Simulation summary

At the r²SCAN+rVV10 level, trigonal BaSi₂ shows an electronic DOS in a window of about ±0.4 eV centered on the Fermi energy of 0.292 states/eV per atom.

According to PBEsol, Ga₄ZrSc (space group F4̄3m, no. 216) has an electronic DOS in a window of about ±0.4 eV centered on the Fermi energy of 0.410 states/eV per atom.

According to rev-vdW-DF2, Ti₃HfGe₂Si₆ (space group C2, no. 5) has an electronic DOS in a window of about ±0.4 eV centered on the Fermi energy of 0.354 states/eV per atom.

According to r2SCAN, Rh incorporated on the Co sublattice (Rh_Co) (site 5 of 5) in Ag₂Ni₃Co₅ (space group P3m1, no. 156) (6.67% Rh) has an electronic DOS in a window of about ±0.4 eV centered on the Fermi energy of 0.759 states/eV per atom, a DOS spin polarization near EF of -64.02 %, a total spin moment ms of the cell of 33.71 Bohr magnetons and a largest atomic spin magnetic moment of 2.034 Bohr magnetons.

At the r2SCAN level, Pd incorporated on the Pt sublattice (Pd_Pt) in AlPt₂MgBa (space group I4̄m2, no. 119) (1 in 10) shows an electronic DOS in a window of about ±0.4 eV centered on the Fermi energy of 0.433 states/eV per atom.

According to PBEsol, Zn substituting for Ga (3-fold site) in BaMg2Ga6 (space group Immm) (1 in 24) has an electronic DOS in a window of about ±0.4 eV centered on the Fermi energy of 0.345 states/eV per atom.

At the vdW-DF-cx level, Ir incorporated on the Cr sublattice (Ir_Cr) in C15 Cr₂Nb (space group Fd3̄m, no. 227) (1 in 16) shows an electronic DOS in a window of about ±0.4 eV centered on the Fermi energy of 1.204 states/eV per atom.

At the r2SCAN level, neutral antisite Rh on the Sb sublattice (Rh_Sb) (site 3 of 3) in AuRh₃La₂Sb₄ (space group P4̄m2, no. 115) (30-atom cell) shows an electronic DOS in a window of about ±0.4 eV centered on the Fermi energy of 0.562 states/eV per atom.

According to r²SCAN+D3(BJ)+SOC, a neutral Pt vacancy (10-fold site) in YPt5As (space group P4/mmm) (28-atom cell) has an electronic DOS in a window of about ±0.4 eV centered on the Fermi energy of 0.286 states/eV per atom.

At the r²SCAN+SOC level, neutral H at an interstitial site (Hᵢ) in Nb₂Ti₃ (space group I4/mmm, no. 139) (25-atom cell) shows an electronic DOS in a window of about ±0.4 eV centered on the Fermi energy of 1.347 states/eV per atom.

At the r²SCAN+rVV10+SOC level, neutral H at an interstitial site (Hᵢ) in In₃Te (space group R3̄m, no. 166) (28-atom cell) shows an electronic DOS in a window of about ±0.4 eV centered on the Fermi energy of 0.375 states/eV per atom.

At the PBEsol level, Pd incorporated on the Al sublattice (Pd_Al) (next to 8 Al and 4 Rh) in Al₅Rh₂ (space group P6₃/mmc, no. 194) (1 in 20) shows an electronic DOS in a window of about ±0.4 eV centered on the Fermi energy of 0.314 states/eV per atom.

At the r²SCAN+SOC level, W incorporated on the Mo sublattice (W_Mo) in MoNbZr (space group Imma, no. 74) (12.5% W) shows an electronic DOS in a window of about ±0.4 eV centered on the Fermi energy of 1.059 states/eV per atom.

According to HSE06, a neutral Al vacancy (site 4 of 4) in YZr3Al8 (space group R3m) (36-atom cell) has an electronic DOS in a window of about ±0.4 eV centered on the Fermi energy of 0.396 states/eV per atom.

According to optB86b-vdW, Hf4SnGe (space group P4/mcc) has an electronic DOS in a window of about ±0.4 eV centered on the Fermi energy of 0.491 states/eV per atom.

According to PBEsol, Mn4Co8SiGe3 (space group Pm-3m) has an electronic DOS in a window of about ±0.4 eV centered on the Fermi energy of 0.400 states/eV per atom, a DOS spin polarization near EF of 58.19 %, a largest atomic spin magnetic moment of 3.105 Bohr magnetons, a spin-orbit-induced magnetic anisotropy energy (positive for an easy axis) of 0.000 meV/atom, a MAE density (easy axis if positive) of 0.000 MJ/m³ and an orbital part of the moment on the most strongly magnetic element of 0.015 Bohr magnetons.

At the HISS level, Fe incorporated on the Ru sublattice (Fe_Ru) in RuV₅Ge₂ (space group P4̄m2, no. 115) (1 in 4) shows an electronic DOS in a window of about ±0.4 eV centered on the Fermi energy of 0.381 states/eV per atom.

According to vdW-DF2, a neutral Pd monovacancy (V_Pd) (site 2 of 4) in Zn₂AgPd₉ (space group P4/mmm, no. 123) (48-atom cell) has an electronic DOS in a window of about ±0.4 eV centered on the Fermi energy of 0.838 states/eV per atom.

According to r2SCAN, Au incorporated on the Pt sublattice (Au_Pt) (site 2 of 2) in Pd₇Pt₄Rh (space group P3̄m1, no. 164) (25% Au) has an electronic DOS in a window of about ±0.4 eV centered on the Fermi energy of 1.488 states/eV per atom.

At the PBEsol level, Si incorporated on the C sublattice (Si_C) in NbZr₂CN₂ (space group P3̄m1, no. 164) (11.1% Si) shows an electronic DOS in a window of about ±0.4 eV centered on the Fermi energy of 0.323 states/eV per atom.

At the r2SCAN level, a neutral N monovacancy (V_N) (site 6 of 6) in NbTiZr₄N₆ (space group P3m1, no. 156) (48-atom cell) shows an electronic DOS in a window of about ±0.4 eV centered on the Fermi energy of 0.365 states/eV per atom.

At the r2SCAN level, Sn₃Te (space group P4/mmm, no. 123) shows an electronic DOS in a window of about ±0.4 eV centered on the Fermi energy of 0.411 states/eV per atom.

At the HSE06 level, Mo₅W₂Nb₅ (space group C2/m, no. 12) shows an electronic DOS in a window of about ±0.4 eV centered on the Fermi energy of 0.504 states/eV per atom.

At the BEEF-vdW level, Mo₃NbSe₄Te₄ (space group P3m1, no. 156) shows an electronic DOS in a window of about ±0.4 eV centered on the Fermi energy of 0.346 states/eV per atom.